Calculated properties

Fe4Al3Ge in P4/mmm by DFT-PBEsol (remark: doubtful) => M_tot per cell 7.066 μ_B
ZnTe in F-43m, Rh substituting for Zn, 1 in 16 by DFT-PBEsol (remark: doubtful: the moment doesn't fit the electron count, so bands are partly filled on this k-mesh) => M_tot per cell 2.808 μ_B, largest single-site spin moment (m_max) 1.213 μ_B
CuSiO3 in Pmma, B substituting for Cu, 1 in 8 by rVV10 (remark: not the ground state) => M_tot per cell 6 μ_B, largest single-site spin moment (m_max) 0.647 μ_B
zircon ScVO₄, Fe dopant on a vanadium site, 25% Fe by r2SCAN+rVV10 => M_tot per cell 3 μ_B, largest single-site spin moment (m_max) 2.142 μ_B